First-principles data

chalcopyrite SnZnP2 / DFT-r2SCAN / V/N 22.6 Å³/atom